First-principles data

formula  space group  experiment  theory  remark  ε(0)
trigonal BaMgCu2V2O8  P-3, no. 147  -  DFT-PBEsol  -  12.8
rhombohedral BaSnO3  R-3c, no. 167  BaSnO3 (Pm-3m): static permittivity 18 (298 K, at 2.5 MHz)  DFT-r2SCAN  -  18.3
rhombohedral FrRb2Ag3Bi2  R-3m, no. 166  -  DFT-PBEsol  doubtful  14.9
SrN3Cl  P21/m  -  DFT-PBEsol  -  8.4